crystal & space group & system & method & remark & result \\
\hline
3R-NbS2 & R3m & Cl substituting for S (site 1 of 2), 12.5% Cl & PBE+D3(BJ) & - & electronic DOS in a window of about ±0.4 eV centered on the Fermi energy 0.513 states/eV per atom \\
Hf4TiC5 & C2/m & Sc substituting for Hf (site 2 of 2), 1 in 12 & r2SCAN & - & electronic DOS in a window of about ±0.4 eV centered on the Fermi energy 0.155 states/eV per atom \\
Si5C4Ge & Cm & Bi substituting for Si (site 2 of 5), 1 in 15 & PBE & - & electronic DOS in a window of about ±0.4 eV centered on the Fermi energy 0.150 states/eV per atom \\
tetragonal TaNb3Co8 & P-4m2 & point defect Hf(Nb) (next to 12 Co and 4 Nb), 1/6 substitution & LDA & - & electronic DOS in a window of about ±0.4 eV centered on the Fermi energy 1.396 states/eV per atom \\
TaMoSe3Te & P3m1 & P substituting for Te, 1 in 4 & rSCAN & - & electronic DOS in a window of about ±0.4 eV centered on the Fermi energy 0.399 states/eV per atom \\
tetragonal BaPbGe2O6 & P4/mmm & point defect Al(Ge), 12.5% Al substitution & PBEsol & - & electronic DOS in a window of about ±0.4 eV centered on the Fermi energy 0.156 states/eV per atom \\
tetragonal V4GeS8 & I-4m2 & point defect Vac(V)^{0}, simulation box of 26 atoms & PBE & - & electronic DOS in a window of about ±0.4 eV centered on the Fermi energy 0.365 states/eV per atom; spin polarization near the Fermi level -27.72 %; total magnetic moment per cell 6.999 Bohr magnetons; maximum site-projected spin moment 1.148 Bohr magnetons \\
cubic Co3NiFe8 & Pm-3m & point defect As(Fe), 1/16 substitution & PBE & - & electronic DOS in a window of about ±0.4 eV centered on the Fermi energy 0.799 states/eV per atom; spin polarization near the Fermi level -52.11 %; total magnetic moment per cell 51.73 Bohr magnetons; maximum site-projected spin moment 2.824 Bohr magnetons \\
PdZnAl4 & R-3m & - & WC & - & electronic DOS in a window of about ±0.4 eV centered on the Fermi energy 0.302 states/eV per atom \\
monoclinic SnSi4C3Ge2 & Cm & point defect B(Si) (site 4 of 4), 1/12 substitution & PBE+D3(BJ) & - & electronic DOS in a window of about ±0.4 eV centered on the Fermi energy 0.114 states/eV per atom \\
tetragonal ThCoSi3 & I4mm & point defect As(Si) (5-fold site), 1/15 substitution & r2SCAN & doubtful: the average over energy may be far from the value at the Fermi level itself, and can even change the other way & electronic DOS in a window of about ±0.4 eV centered on the Fermi energy 0.342 states/eV per atom \\
rhombohedral HfTi4N5 & R-3m & point defect C(N) (site 3 of 3), 6.67% C substitution & r2SCAN & - & electronic DOS in a window of about ±0.4 eV centered on the Fermi energy 0.385 states/eV per atom \\
monoclinic CuAl7 & P2/m & - & PBE+D3(BJ) & - & electronic DOS in a window of about ±0.4 eV centered on the Fermi energy 0.387 states/eV per atom \\
cubic Nb & Im-3m & point defect Hf(Nb), 1/32 substitution & r2SCAN & doubtful & electronic DOS in a window of about ±0.4 eV centered on the Fermi energy 1.345 states/eV per atom \\
trigonal TiMoN2 & P-3m1 & point defect V(Mo)^{0}, simulation box of 36 atoms & PBEsol & - & electronic DOS in a window of about ±0.4 eV centered on the Fermi energy 0.428 states/eV per atom \\
cubic PdSe2 & Pa-3 & point defect Bi(Se), 6.25% Bi substitution & LDA & - & electronic DOS in a window of about ±0.4 eV centered on the Fermi energy 0.551 states/eV per atom \\